| Formula | Space group | Functional | Remark | Highest-frequency Γ mode without LO–TO splitting [cm-1] |
|---|---|---|---|---|
| InAl3As3Bi | Amm2, #38 | GFN1-xTB (tight binding) | without LO-TO splitting | 359 |
| NbRuCoGa | F-43m, #216 | PET-OMat-S (machine-learned potential) | without LO-TO splitting | 199 |
| Hf6NO | R-3 | PET-OMat-S (machine-learned potential) | without LO-TO splitting | 518 |
| HgBe4S3Se2 | Imm2, #44 | PET-MAD-S 1.6 (machine-learned potential) | without LO-TO splitting | 617 |